DFT results

Compound & Space group & Method & Density [g/cm³] & Energy above competing phases [meV/atom] & Cohesive energy [eV/atom] & States at Fermi level [per eV per atom] \\
\hline
Ta10Te5Se13 & Cmc21 & r²SCAN+rVV10 & 9.15 & 20 & 5.45 & 0.32 \\